tetragonal Zn2SeO [P-4m2, #115] | PBEsol (remark: doubtful: the cell and its end members may not have kept one structure) | mixing enthalpy with respect to F-43m ZnSe and F-43m ZnO: 158.2 meV/atom
cubic Zn4Se3O [P-43m, #215] | PBEsol | mixing enthalpy with respect to F-43m ZnSe and F-43m ZnO: 108.7 meV/atom